First-principles data

* HfZr2S6 (C2/m): AM05 (remark: doubtful: it includes the strain energy of another functional's geometry) formation energy referenced to the C2/m phases of ZrS2 and HfS2 -0.122 meV atom⁻¹